DFT results

Compound & Space group & System & Theory & Remark & Lowest zone-center optical phonon frequency (negative if imaginary) [cm⁻¹] \\
\hline
ZrSiC₂ & Pmc2₁, orthorhombic & - & PET-MAD-S 1.6 (machine-learned potential) & - & 118.4 \\
BaAuSeF & P4/nmm, tetragonal & - & PBEsol & - & -56.60 \\
CO₂-III & Cmce, orthorhombic & - & rVV10 & - & 56.45 \\
CdZn₃SSe₃ & Cm, monoclinic & - & Stillinger-Weber (force field) & - & 79.08 \\
Ti₅Cd₂ & C2/m, monoclinic & - & PET-OMat-S (machine-learned potential) & - & 97.35 \\
PdSiSe & Pca21 & - & PBEsol & - & 108.1 \\
Na2AgF3 & P-3m1 & - & WC & - & 74.64 \\
PuIr₃B₂ & P6/mmm, hexagonal & - & r²SCAN & doubtful & 81.70 \\
YCrCo₆ & P4/mmm, tetragonal & - & LDA & doubtful & 105.0 \\
Ta2W3Co4 & P-3m1 & - & PET-OMat-S (machine-learned potential) & - & 75.14 \\
fluorite AmO₂ & - & +2.25% biaxial strain in the (001) plane & LDA+U & doubtful & 334.3 \\
CsK₅As₂ & P3m1, trigonal & - & PET-OMAD-S (machine-learned potential) & - & 44.72 \\